| formula | space group | theory | heat of formation [eV atom⁻¹] |
|---|---|---|---|
| CaPtSn | Pnma | r2SCAN meta-GGA | -1.0 |